Simulation summary

* CoPdNi$_2$ (R3m): GGA-PBEsol net magnetic moment 0.83 μB per atom